DFT results

## amorphous porous organosilicate (SiCOH) with a 2:3 molar ratio of methyl groups to silicon (Si27C18O45H54 structural model), reaction Si-O + H2S → Si-SH + H-O of one molecule with one Si-O bond, attack at the Si of one SiO3C1 unit, 1.63 Å bond taken as typical, leaving O shared by 2 Si with a bridging angle of 143°
PBE0-D3(BJ) on r2SCAN+rVV10 geometries results
remark: barely checked against measurements; the glass is a bond-switching model; probably about 0.2 eV too low, to judge by coupled cluster on molecules
energy of the transition state with respect to the separated reactants (free molecule and glass): 1.95 eV
barrier height from the molecule's lowest-energy configuration adjacent to the bond: 2.33 eV